reaction TiCpCl3* → Ti(cyclo[CCHCHCHCH])Cl3* + H* on Si-terminated C54-TiSi2(111) precovered with 3.7 N(CH3)2 per nm², in-plane cell area 1.36 nm²; harmonic transition-state theory on RPBE//rev-vdW-DF2 (remark: the layer rearranges into a higher form than its reference, and a lower one may exist; may be too fast, as any rise to the separated fragments isn't counted); log10 of the reaction probability per collision from the gas (300 °C, if the layer doesn't block it): -36.0
H adatom on Rh(211) precovered with 2.2 hexafluoroacetylacetonate per nm², 1.78 nm² cell, hfac: hexafluoroacetylacetonate; RPBE//rev-vdW-DF2 (remark: the same calculation in rev-vdW-DF2 missed its lab check on clean surfaces; the layer rearranges into a lower form than its reference; the search may have missed a lower arrangement of the layer); formation energy (against H2(g)): -0.28 eV